Computed values

formula & space group & system & theory & remark & ionization energy [eV] \\
\hline
O4 Sr2 Zr1 & Pbam, No. 55 & (010) surface plane, outermost layer SrO, subsurface O, from the bulk band edges & DFT-r2SCAN & - & 4.42 \\
BeZnSi2As4 & I-4 & (101) surface, ending in half a plane of As over Be, from the bulk band edges & DFT-r2SCAN & - & 5.30 \\
Er2 O4 Sr1 & Pnma, No. 62 & (001) surface plane, outermost layer O, subsurface O and Sr, from the bulk band edges & DFT-r2SCAN & 4f levels left out & 5.62 \\
Cs6 Ga1 Sb3 & P2$_1$/m, No. 11 & (10$\bar{1}$) surface plane, outermost layer Cs, subsurface 2 Cs, Sb, Cs and 2 Sb, from the bulk band edges & r2SCAN+rVV10 & - & 1.89 \\
Al3 Cs2 F12 Na1 & R$\bar{3}$m, No. 166 & (01$\bar{1}$2) surface plane, outermost layer half a layer of F, subsurface F, from the bulk band edges & DFT-HSE06 & - & 10.31 \\
stannite Cu2CdSiTe4 & I-42m & (110) surface, ending in Te over 2 Cu, from the bulk band edges & r2SCAN+rVV10 & - & 5.36 \\
Mg1 O4 Ru1 & P2/c, No. 13 & (001) surface plane, outermost layer half a layer of O, subsurface half a layer of O, O, MgRu, O, O, O and O, from the bulk band edges & DFT-r2SCAN & - & 6.27 \\
S2 Se1 & P1, No. 1 & (100) surface plane, outermost layer S, subsurface 2 Se, from the bulk band edges & DFT-HSE06 & - & 6.14 \\
Sr2Mg(BO3)2 & C2/m & (20-1) surface, ending in BO over Sr, from the bulk band edges & DFT-HSE06 & - & 6.83 \\
C$_6$H$_8$Cl$_2$CuN$_2$ & C2/m, No. 12 & (001) surface plane, outermost layer 2 H, subsurface 2 H, from the bulk band edges & DFT-HSE06 & - & 6.17 \\
B1 F5 Fe1 & C2/c, No. 15 & (110) surface plane, outermost layer F, subsurface BF, from the bulk band edges & DFT-HSE06 & - & 7.97 \\
Al3 Fe1 & P4$_2$/mnm, No. 136 & (001) surface plane, outermost layer Al, subsurface FeAl, from the bulk band edges & DFT-r2SCAN & - & 3.75 \\
thortveitite-type Sc$_2$Si$_2$O$_7$ & - & (010) surface plane, outermost layer Sc, subsurface 2 O, from the bulk band edges & DFT-HSE06 & - & 7.33 \\
As2 Se3 & P2$_1$/m, No. 11 & (201) surface plane, outermost layer half a layer of As$_{16}$Se$_{18}$, subsurface 3 Se, from the bulk band edges & r2SCAN+rVV10 & - & 5.17 \\
Cd1 Cl6 K4 & R$\bar{3}$c, No. 167 & (01$\bar{1}$2) surface plane, outermost layer half a layer of K, subsurface Cl, from the bulk band edges & r2SCAN+rVV10 & - & 5.63 \\
Ba1 F6 Mg1 Ni1 & P$\bar{3}$1c, No. 163 & (10$\bar{1}$2) surface plane, outermost layer 4 F, subsurface MgNi, from the bulk band edges & r2SCAN+U & - & 7.56 \\
Co1 F6 Mg1 Zn1 & P$\bar{3}$1c, No. 163 & (10$\bar{1}$0) surface plane, outermost layer ZnCoF$_4$, subsurface Mg$_2$F$_4$, from the bulk band edges & DFT-HSE06 & - & 6.94 \\
Cs1 F7 Sb2 & C2/c, No. 15 & (100) surface plane, outermost layer half a layer of Cs, subsurface F, from the bulk band edges & DFT-HSE06 & - & 5.70 \\
corundum-type Mg$_4$Ta$_2$O$_9$ & - & (10$\bar{1}$1) surface plane, outermost layer O (out of 3 O), subsurface Mg (out of Mg$_2$Ta), O (out of 3 O), 2 O (out of 3 O), MgTa (out of Mg$_2$Ta), 2 O (out of 3 O) and Mg$_2$Ta, from the bulk band edges & DFT-r2SCAN & - & 7.14 \\
Lu2Si2O7 & C2/m & (010) surface, ending in Lu over 2 O, from the bulk band edges & DFT-HSE06 & - & 6.62 \\
Mg5 O6 Zn1 & C2/m, No. 12 & (131) surface plane, outermost layer Mg5 O6 Zn1, subsurface Mg5 O6 Zn1, from the bulk band edges & DFT-r2SCAN & - & 5.16 \\
ordered Mg$_{0.25}$Cd$_{0.25}$Zn$_{0.5}$S & I$\bar{4}$2m, No. 121 & (110) surface plane, outermost layer MgCdS$_2$, subsurface Zn$_2$S$_2$, from the bulk band edges & DFT-r2SCAN & - & 6.20 \\
Bi6 Mg1 O16 S2 & C2, No. 5 & (001) surface plane, outermost layer half a layer of O, subsurface O, from the bulk band edges & DFT-r2SCAN & - & 7.07 \\
Cu2Al2TeSe3 & C2 & (001) surface, ending in Cu over Te, from the bulk band edges & DFT-r2SCAN & - & 5.03 \\
Ba1 F6 Ge1 & R$\bar{3}$m, No. 166 & (01$\bar{1}$2) surface plane, outermost layer F, subsurface 2 F, from the bulk band edges & DFT-HSE06 & - & 10.57 \\
Ba1 Cu1 P3 Si2 & P2$_1$/m, No. 11 & (10$\bar{2}$) surface plane, outermost layer BaCu, subsurface Si$_2$P, from the bulk band edges & DFT-HSE06 & - & 4.08 \\
Be2 Se3 Zn1 & Cc, No. 9 & (33$\bar{1}$) surface plane, outermost layer ZnBe$_2$Se$_2$, subsurface Se, from the bulk band edges & DFT-HSE06 & - & 6.38 \\
H2 Li1 O3 P1 & Pna2$_1$, No. 33 & (210) surface plane, outermost layer LiH$_3$O$_2$, subsurface O, from the bulk band edges & DFT-HSE06 & - & 8.63 \\
Hg1 O4 W1 & C2/c, No. 15 & (110) surface plane, outermost layer half a layer of Hg, subsurface O, from the bulk band edges & DFT-HSE06 & - & 7.96 \\
perovskite NaNiF$_3$ & - & (100) surface plane, outermost layer 2 F, subsurface Na, from the bulk band edges & DFT-HSE06 & - & 8.51 \\
H6 K2 N3 Na1 & P4$_2$/m, No. 84 & (112) surface plane, outermost layer 2 H (out of NH$_4$), subsurface half a layer of K, NH$_2$ (out of NH$_4$) and N, from the bulk band edges & DFT-HSE06 & - & 4.39 \\
Cs1 O12 Se2 V3 & P6$_3$, No. 173 & (10$\bar{1}$0) surface plane, outermost layer 2 O, subsurface O, from the bulk band edges & DFT-r2SCAN & - & 7.42 \\